Simulation summary

r²SCAN run on Ca4Ni3(CN)2C (space group C2/m, monoclinic) finished: mean interband ε2 from 800 to 2500 nm = 17
r2SCAN+rVV10 run on Sn4AsSe3 (space group I4/mmm, tetragonal) finished: mean interband ε2 from 800 to 2500 nm = 24
r²SCAN run on WMoNi2 (space group Pm, monoclinic) finished: mean interband ε2 from 800 to 2500 nm = 49
r²SCAN run on CaIrGa3Al (space group Pmma, orthorhombic) finished: mean interband ε2 from 800 to 2500 nm = 13
r²SCAN run on Yb2SnGe2 (space group P4/mbm, tetragonal) finished: mean interband ε2 from 800 to 2500 nm = 41
r²SCAN run on Co2TiSn (space group P63/mmc) finished: mean interband ε2 from 800 to 2500 nm = 21
r²SCAN run on ErNiSi3 (space group Cmmm) finished: mean interband ε2 from 800 to 2500 nm = 21
r2SCAN+rVV10 run on GdSiI (space group P-3m1, trigonal) finished: mean interband ε2 from 800 to 2500 nm = 9.8
r²SCAN run on Sc2Ni2Cu (space group Immm, orthorhombic) finished: mean interband ε2 from 800 to 2500 nm = 37
r²SCAN run on ScCo2Si3 (space group C2/m, monoclinic) finished: mean interband ε2 from 800 to 2500 nm = 27
r²SCAN run on Hf8Rh2O (space group C2/m, monoclinic) finished: mean interband ε2 from 800 to 2500 nm = 42
r²SCAN run on Pt2InSi2 (space group C2/m, monoclinic) finished: mean interband ε2 from 800 to 2500 nm = 18
r²SCAN run on Ti4GaAs (space group P4/mcc, tetragonal) finished: mean interband ε2 from 800 to 2500 nm = 35
r²SCAN run on Sc3ZrCo2 (space group Pmc2_1, orthorhombic) finished: mean interband ε2 from 800 to 2500 nm = 34
r²SCAN run on La2RuIn (space group Cmcm) finished: mean interband ε2 from 800 to 2500 nm = 28
r²SCAN run on Fe5Pt4 (space group I4/mmm, tetragonal) finished: mean interband ε2 from 800 to 2500 nm = 33
r²SCAN run on Ti4C2Se (space group Cmcm, orthorhombic) finished: mean interband ε2 from 800 to 2500 nm = 37
r²SCAN run on Ag6ZnAl (space group P4/mmm, tetragonal) finished: mean interband ε2 from 800 to 2500 nm = 21
r²SCAN run on CsCd2 (space group Imma, orthorhombic) finished: mean interband ε2 from 800 to 2500 nm = 17
r²SCAN run on Ir4SnSi3 (space group Pm, monoclinic) finished: mean interband ε2 from 800 to 2500 nm = 14
r²SCAN run on TaNb2In (space group P4/mmm, tetragonal) finished: mean interband ε2 from 800 to 2500 nm = 36
r²SCAN run on VRh4Zn3 (space group Pmmm, orthorhombic) finished: mean interband ε2 from 800 to 2500 nm = 38
r²SCAN run on Pt2HfSn (space group Cmcm, orthorhombic) finished: mean interband ε2 from 800 to 2500 nm = 26
r2SCAN+rVV10 run on MnGeAsO (space group P4/nmm) finished: mean interband ε2 from 800 to 2500 nm = 11